DFT results

silicon (100)-(2×1) surface with one NH$_{2}$ group and one hydrogen atom per dimer and the groups lined up on one side of the row, band of the symmetric N-H stretch of NH2 bonded to Hf and Si (one mode per cell) at the reacting site after the step N-H* + HfCl4 → N-HfCl3* + HCl, computational cell 1.2 nm² in area; r²SCAN+rVV10 (remark: not checked against measurements; this method's intensities are noisy on Si and Ge, and weak ones by twofold or more; the product may have lower forms); surface-normal component of the infrared intensity per cell 4.9 km/mol